* PbGeO2 (Cmc2_1, #36), in the unit cell of SnGeO2: HSE06@PBE computed E_g (direct) 2.583 eV
* NaYBi6 intermetallic (P4/mmm, #123), biaxial ε_∥ = -2%, (001) plane: revPBE (remark: doubtful: it relaxed to a cell whose proportions differ from the given one's by over 8%) atomic volume 31.7 Å³/atom
* orthorhombic TiLa2O5, biaxial ε_∥ = -1%, (001) plane: DFT (r2SCAN) m_h* (harmonic average over directions) 2.235 m_0
* GaVC2 (gallium vanadium carbide) (P3m1, #156), uniaxial strain ∥ [0001]: -0.75%: DFT (PBE) unit cell dimension a 3.309 Å, lattice parameter c 15.41 Å, D_calc 4.932 g/cm^3, mean NN distance 1.917 Å, minimum distance from C to its nearest neighbors 1.829 Å, longest C bond length in the first coordination shell 2.131 Å
* In2GaAlS6 (indium gallium aluminum sulfide) (P-6m2, #187), pressurized to 2 GPa: DFT (PBEsol) atomic volume 20.2 Å³/atom
* BaSrCoO3 (barium strontium cobalt oxide) (Imm2, #44), pressurized to 3 GPa: DFT (PBEsol) total magnetic moment per atom 0.20 μB/atom
* Mg5ZnO6 (magnesium zinc oxide) (C2/m, #12), applied [001]–[010] shear of +4.5%: r2SCAN+rVV10 computed E_g (direct) 4.577 eV
* NbO2 (niobium dioxide) (I4_1/amd, #141), in the unit cell of TiO2: DFT (PBEsol) density of electronic states g(E) within roughly 0.2 eV on either side of the Fermi level 0.248 states/eV per atom
* TiSiO4 (F-43m): LDA+U bulk modulus K 115 GPa
* Al2SeS, isolated sheet: DFT (LDA) (remark: without LO-TO splitting) highest phonon wavenumber at q = 0 (without LO–TO splitting) 485 cm-1
* C54 titanium digermanide (Fddd, #70), biaxial ε_∥ = -0.75%, (001) plane: revTPSS density of electronic states g(E) within roughly 0.2 eV on either side of the Fermi level 0.362 states/eV per atom
* ZrHf3O8 (zirconium hafnium oxide) (Cmmm, #65): r2SCAN+rVV10 Debye temperature Θ_D from the average sound velocity 509.5 K